First-principles data

Formula  Symmetry  System  Theory  Remark  Result
Hf4In2BN  P-3m1  -  HSEsol  -  DOS within ~0.4 eV of E_F 0.291 states/eV per atom
BaTaRuAs2  I-4m2, No. 119  -  r2SCAN+SOC  -  DOS within ~0.4 eV of E_F 0.474 states/eV per atom
Zr4Co7Ge6  Im-3m, No. 229  neutral Ge_Co (6-fold site), 34-atom cell  HSE06  -  DOS within ~0.4 eV of E_F 0.512 states/eV per atom
ZrNi2Si2  I4/mmm, No. 139  Zn_Si, 1 in 10  optB86b-vdW  -  DOS within ~0.4 eV of E_F 0.642 states/eV per atom
Ti2FeIr2PdZn2  P-4m2, No. 115  -  vdW-DF-cx  -  DOS within ~0.4 eV of E_F 0.333 states/eV per atom
Hf2Zr16Zn3N3  P1, No. 1  middle pair  PBEsol  -  DOS within ~0.4 eV of E_F 0.846 states/eV per atom; defect–defect interaction energy (negative if attractive) 0.068 eV
IrCoNi2Al4  I4mm, No. 107  neutral v_Ni (14-fold site), 32-atom cell  PBEsol  -  DOS within ~0.4 eV of E_F 0.512 states/eV per atom; spin polarisation near the Fermi level -0.40 %; total spin moment m_s of the cell 0.208 Bohr magnetons; maximum spin magnetic moment on a single atom 0.128 Bohr magnetons
Fe6Co  R-3m, No. 166  -  HSE03  -  DOS within ~0.4 eV of E_F 0.475 states/eV per atom; spin polarisation near the Fermi level -54.53 %; maximum spin magnetic moment on a single atom 3.010 Bohr magnetons
Sc8As3Se4  C2/m, No. 12  S_Se (site 1 of 3), 12.5% S  r2SCAN  -  DOS within ~0.4 eV of E_F 0.463 states/eV per atom
Hf6PdIn2  P-62m  neutral Hf interstitial, 27-atom cell  HSE06  -  DOS within ~0.4 eV of E_F 0.631 states/eV per atom
MgAg6Bi  P-6m2, No. 187  -  TM  -  DOS within ~0.4 eV of E_F 0.340 states/eV per atom
Fe7Ni  P4/mmm, No. 123  Mn_Fe (site 2 of 3), 1 in 28  r2SCAN  -  DOS within ~0.4 eV of E_F 0.848 states/eV per atom; spin polarisation near the Fermi level -60.68 %; total spin moment m_s of the cell 76.47 Bohr magnetons; maximum spin magnetic moment on a single atom 2.979 Bohr magnetons
Sc4Sb2PS  P2/m  -  PBEsol  -  DOS within ~0.4 eV of E_F 0.384 states/eV per atom
Au2Sn2Sb  Cmc21  Cd substituting for Sn (next to 3 Au and 1 Sb), 1 in 12  LDA  -  DOS within ~0.4 eV of E_F 0.381 states/eV per atom
La8CoCu2  C2/m, No. 12  -  BEEF-vdW  -  DOS within ~0.4 eV of E_F 1.274 states/eV per atom
Ti2CAs  R-3m, No. 166  Mn_Ti, 1 in 14  PBEsol  -  DOS within ~0.4 eV of E_F 0.639 states/eV per atom
V6RhCo  Pm-3, No. 200  neutral Va_Rh, 32-atom cell  r2SCAN  -  DOS within ~0.4 eV of E_F 1.043 states/eV per atom
Ti5Zn2Ga5  C2/m  Ta substituting for Ti (next to 6 Ga, 2 Ti and 4 Zn), 6.67% Ta  AM05  -  DOS within ~0.4 eV of E_F 0.598 states/eV per atom
L12 TiIr3  Pm-3m, No. 221  Rh_Ti, 1 in 8  LDA  -  DOS within ~0.4 eV of E_F 0.762 states/eV per atom
Sc4RuRh2Sn  R-3m  In substituting for Sn, 1 in 4  r2SCAN  -  DOS within ~0.4 eV of E_F 0.467 states/eV per atom
Ta3AlC2 MAX phase  -  Hf_Ta (3-fold site), 4.17% Hf  HSE03  -  DOS within ~0.4 eV of E_F 0.200 states/eV per atom
Zr3Ir2NiZn2Ga  Cm, No. 8  neutral Ga_Ir, 27-atom cell  PBEsol  -  DOS within ~0.4 eV of E_F 0.569 states/eV per atom
La2TiRh4Si3  C222, No. 21  As_Si (4-fold site), 1 in 9  PBEsol  -  DOS within ~0.4 eV of E_F 0.657 states/eV per atom
TiPdAu6  C2/m, No. 12  Zn_Pd, 1 in 4  r2SCAN+D3(BJ)  -  DOS within ~0.4 eV of E_F 0.526 states/eV per atom
ordered Ba0.5Sr0.125Ca0.375  P4/mmm, No. 123  neutral v_Ba, 32-atom cell  HSE06  -  DOS within ~0.4 eV of E_F 1.369 states/eV per atom
Ni3AgCu4  Pmm2, No. 25  -  PBEsol  -  DOS within ~0.4 eV of E_F 0.982 states/eV per atom; spin polarisation near the Fermi level -11.92 %; Hill-averaged shear modulus G_H 66.74 GPa; VRH-averaged elastic modulus E 178.2 GPa; maximum spin magnetic moment on a single atom 0.176 Bohr magnetons; ν_VRH 0.335
Sc4AsTe4  C2/m  neutral Te vacancy (4-fold site), 27-atom cell  MGGAC  -  DOS within ~0.4 eV of E_F 0.452 states/eV per atom
Mg6Sn5Bi  C2/m, No. 12  Sb_Sn (site 3 of 3), 1 in 10  optB86b-vdW  -  DOS within ~0.4 eV of E_F 0.440 states/eV per atom
CsCl-type RuAl  -  Ti_Ru, 1 in 16  LDA  -  DOS within ~0.4 eV of E_F 0.671 states/eV per atom
Sc4TiAs5  I4/m, No. 87  neutral v_As (next to 5 Sc and 1 Ti), 40-atom cell  r2SCAN  -  DOS within ~0.4 eV of E_F 0.374 states/eV per atom
NbSe5  Cmcm, No. 63  -  r2SCAN+D3(BJ)  doubtful  DOS within ~0.4 eV of E_F 0.366 states/eV per atom
MgCu2Zn4  I4/mmm, No. 139  -  vdW-DF3-opt1  -  DOS within ~0.4 eV of E_F 0.293 states/eV per atom